Computed values

InScLi2O4 (space group I-4m2), (1 0 0) slab, 10.6 Å thin film; SevenNet-0 (machine-learned potential); surface energy γ: 0.72 J m⁻²
ZnNiS4 (space group P21/c); MACE-MPA-0 (machine-learned potential); heat of formation: -0.29 eV per atom
Zn2STe (space group R3m), neutral S vacancy, 28-atom cell, from the pure elements; MACE-MPA-0+D3(BJ) (machine-learned potential); formation energy E_f: 3.71 eV
SiGe (space group P3m1), (11-20) surface, 5.9 Å film, hydrogen-capped; LDA; E_vac − E_CBM: 3.35 eV
LaY (space group R3m), (11-20) surface, 5.5 Å film; PET-OMat-S (machine-learned potential); surface energy γ: 0.84 J m⁻²
Si6Ge5C (space group Cm), neutral helium interstitial defect (He_i), cell size N_atoms = 36; r²SCAN; largest atomic shift in the host crystal: 0.067 Å
β-tin-type InSb (space group I-4m2), (100) surface, 17.4 Å film; GGA-PBE (remark: doubtful: it includes the strain energy of another functional's geometry); surface energy γ: 0.34 J m⁻²
baddeleyite-type NbNO (space group P21/c), (0 0 1) slab, 7.6 Å thin film; LDA; E_vac − E_CBM: 5.56 eV
ordered In0.25Ga0.75Te0.25Se0.75 (space group P1), neutral selenium-on-tellurium antisite (Se_Te) (site 1 of 2), relative to the pure elements, supercell of 32 atoms; PET-MAD-S 1.6+D3(BJ) (machine-learned potential); formation energy E_f: -0.48 eV
W3NbSe8 (space group Pmm2), neutral selenium-on-tungsten antisite (Se_W) (site 1 of 3), cell size N_atoms = 24; r²SCAN+rVV10; density of states within about 0.4 eV of the Fermi energy: 0.408 states/eV per atom
palladium ditelluride (space group P-3m1), (10-10) slab, 10.6 Å thin film; GGA-PBE (remark: doubtful); density of states within about 0.2 eV of the Fermi energy: 0.324 states/eV per atom
C38-type manganese aluminum germanide, (1 0 0) slab, 7.7 Å thin film; GGA-PBEsol; density of states within about 0.2 eV of the Fermi energy: 0.678 states/eV per atom; spin polarisation in the vicinity of the Fermi level: -14.53 %; largest on-site spin moment: 2.578 μB
SiO2 (space group P213), neutral O vacancy (site 2 of 2), 24-atom cell; PBE+D3(BJ); calculated largest gap near EF: 5.854 eV; calculated ε(lowest unoccupied) − ε(highest occupied): 5.854 eV; vs experiment: undoped SiO2 (amorphous, fused silica): band gap 9.0 eV (298 K)
In2CTe (space group R3m), (11-20) slab, 7.9 Å thin film; WC; E_vac − E_CBM: 4.05 eV
Sn4Se5S3 (space group Cm), sheet, 2 layers; HSE06@PBE (remark: doubtful); ionization potential: 6.53 eV
MgSiN2 (space group P3m1), (11-20) surface, 6.2 Å film; GGA-PBE; surface energy γ: 0.92 J m⁻²